DFT results

According to r²SCAN+rVV10, the band of the Si-O stretch of OH bonded to Si (mixed with the motion of the slab's own bonds; bend of OH bonded to Si; the lower in wavenumber of 2 such; one mode per cell) at the reacting site after the step O-HfI3* + H → O-HfI2* + HI (earlier: HfI4 binds at O-H and loses I as HI) on SiO2(101) (α-cristobalite, 4.9 single silanols/nm²) (simulation cell of 1.6 nm²) (remark: such values missed their lab check in r2SCAN+rVV10; the product may have lower forms; less sure, as it couples to atoms that were held) has a harm. freq. of 883 cm^-1 and an ω_harm (D in place of H) of 891 cm^-1.
According to HSE06 at r²SCAN's lattice, Si on Hf's site next to Zr on Hf's site in monoclinic HfO2 in P21/c (charge -1, C1 symmetry, local vibrational mode: the highest of 2, mainly a stretch of O-Si) (remark: its lab check passed, but had no case like this) has a harm. freq. of 882 cm^-1.
At the HSE06 at r²SCAN's lattice level, the P-vacancy pair (P_Si–V_Si) in 4H-silicon carbide (4H polytype, charge -1, Cs symmetry, local vibrational mode: the 2nd highest of 2, mostly of atoms other than the defect's P, in a phonon gap) (remark: its lab check passed, but had no case like this) shows a harm. freq. of 735 cm^-1.
At the rev-vdW-DF2 level, the band of the bend of OH bonded to two Al (2 modes per cell) at the reacting site before the step O-H* + O-Hf(OH)3* → (O)2Hf(OH)2* + H2O (earlier: HfCl4 binds at O-H and loses Cl as HCl, then H2O replaces the grafted group's Cl with OH, releasing HCl (three times)) on α-Al2O3(0001) (hydroxylated, bridging OH: 15.3 nm⁻²) (simulation cell of 1.4 nm²) (remark: such values missed their lab check in r2SCAN+rVV10) shows a harmonic band position averaged over modes with intensities as weights of 970 cm^-1.